{"compound": "CoAg3C6N6", "space_group": "P-31m", "method": "GGA-PBEsol", "static dielectric constant": 4}
{"compound": "MgSeO4", "space_group": "Cmcm", "system": "lattice fixed to that of MgMoO4", "method": "sX-LDA", "calculated band gap [eV]": 4.8}
{"compound": "Ca2ICl3", "space_group": "Cm", "method": "r2SCAN+rVV10", "formation energy [eV/atom]": -2.6}
{"compound": "TiTa2Nb3", "space_group": "P4/mmm", "system": "-3% uniaxial strain parallel to [110]", "method": "OFR2", "volume [Å³/atom]": 17}
{"compound": "HfZrN2", "space_group": "P4/mmm", "method": "GGA-PBEsol", "remark": "without LO-TO splitting", "highest zone-center phonon frequency [cm-1]": 519}
{"compound": "In7PAs6", "space_group": "R3m", "method": "PET-OMat-S (machine-learned potential)", "shear modulus (Hill average) [GPa]": 26.56, "Young's modulus (Hill average) [GPa]": 67.56, "elastic constant C11 [GPa]": 89.98, "elastic constant C12 [GPa]": 31.28, "elastic constant C13 [GPa]": 26.18, "elastic constant C33 [GPa]": 97.43}
{"compound": "FeC2N2S2", "space_group": "C2/m", "method": "r2SCAN+rVV10", "remark": "not the ground state", "shortest distance from S to its first shell of neighbours [Å]": 1.641, "longest distance from S to its first shell of neighbours [Å]": 1.641}
{"compound": "Cd2SnGeAs4", "space_group": "I-4", "method": "rSCAN", "volume [Å³/atom]": 27}
{"compound": "Ge2SSe3", "space_group": "Cm", "system": "-2.4% (001) biaxial strain", "method": "SevenNet-l3i5+D3(BJ) (machine-learned potential)", "remark": "doubtful: it relaxed to a cell whose proportions differ from the given one's by over 8%", "energy relative to the unstrained cell [meV/atom]": 6.238, "mean in-plane stress, positive in tension [GPa]": -1.609}
{"compound": "Ca4Po3Te", "space_group": "Pm-3m", "system": "+3.6% (001) biaxial strain, out-of-plane dimension fixed", "method": "GGA-PBEsol", "lowest optical phonon at the zone centre (negative if imaginary) [cm⁻¹]": 38.34, "mean electronic relative permittivity": 7.475, "long-wavelength refractive index (mean over directions)": 2.734}
{"compound": "ZrTaVSi6", "space_group": "P2", "method": "HISS+SOC", "calculated band gap [eV]": 0.0}
{"compound": "Al2B3As3Sb2", "space_group": "Imm2", "method": "r²SCAN", "longest distance from Al to its first shell of neighbours [Å]": 2.577}
{"compound": "Ca2BiSbO6", "space_group": "C2/m", "method": "Hartree-Fock+SOC", "remark": "without LO-TO splitting", "highest zone-center phonon frequency [cm-1]": 793}
{"compound": "Bi2S2Se", "space_group": "R3m", "method": "LDA (VWN)", "calculated smallest direct gap [eV]": 0.490}
{"compound": "Ca2ScTaO6", "space_group": "P4/mmm", "method": "SevenNet-0 (machine-learned potential)", "formation energy [eV/atom]": -3.1}
{"compound": "CsGeSe3", "space_group": "P-1", "method": "GGA-PBEsol", "remark": "without LO-TO splitting", "highest zone-center phonon frequency [cm-1]": 302}